At the HSE06-D3(BJ)//r2SCAN+rVV10 level, the etch step (*O)3SiF + CH3F(g) → (*O)2SiF2 + *OCH3 (CH3F breaking the Si-O back bond) on OH-terminated SiO2(101) (α-cristobalite, single silanols, 4.9 OH nm⁻²) (cell area 1.63 nm²) (remark: r2SCAN+rVV10 missed its lab check on barriers) shows an activation energy from the adsorbed state of 3.04 eV, an E(TS) − E(separated reactants) of 2.63 eV and a back-reaction barrier of 2.35 eV.
According to HSE06-D3(BJ)//r2SCAN+rVV10, the etch step (*Si)2(*SiH)SiH + HCl(g) → (*Si)2SiHCl + *SiH2 (HCl breaking the Si-Si dimer bond; biaxially strained by +2%) on dimerized Si(100)-(2×1) with one terminal Si-H bond per dimer atom (cell area 1.23 nm²) (remark: r2SCAN+rVV10 missed its lab check on barriers) has an activation energy from the adsorbed state of 1.43 eV, an E(TS) − E(separated reactants) of 1.27 eV, a back-reaction barrier of 2.24 eV and an effective barrier (largest energy rise from an earlier to a later state along the pathway) of 1.43 eV.
According to HSE06-D3(BJ)//r2SCAN+rVV10, the reaction BH3(g) → BH2* + H* (dissociative adsorption; BH2 goes to the Ge atom and H to the Si atom) at the two atoms of one dimer (bare Ge and bare Si) on clean Ge(001)-(2×1) surface (2.56 nm² supercell) (remark: r2SCAN+rVV10 missed its lab check on barriers) has an activation energy from the adsorbed state of 0.13 eV and an apparent activation energy (TS relative to the separated reactants) of -1.63 eV.